Calculated properties

crystal & symmetry & case & functional & remark & ⁶⁷Zn Fermi contact parameter a [MHz] & b(⁶⁷Zn) (hyperfine convention A∥ = a + 2b) [MHz] \\
\hline
InGaZnO4 & P2/m & vacancy of Zn, Ga and Zn ordered in rows, charge +1, spin 1/2, about C1 symmetry, nucleus: Zn with 5 O at 1.95 to 2.21 Å, 2.87 Å from the atom with the most spin & DD-PBE0 on HSE06 geometries & the state is in doubt; the isotropic part lacks core polarization & -0.39 & 1.58 \\
wurtzite zinc(II) oxide & - & oxygen–zinc divacancy, charge +2, spin 1, about Cs symmetry, nucleus: Zn with 4 O at 1.94 to 2.01 Å, 2.01 Å from the atom with the most spin, mean of 2 alike, the lower in isotropic coupling's size of 2 such & r²SCAN on HSE06 geometries & the isotropic part lacks core polarization & -10.2 & -1.11 \\